DFT results

Calculations on tetragonal YOI (P4/nmm, #129) with HSE06 yield a calculated band gap of 4.5 eV.
With r²SCAN, we obtain for orthorhombic cesium zinc sulfide Cs<sub>2</sub>ZnS<sub>2</sub> (Ibam, #72) a net moment of 0.0 μB per atom.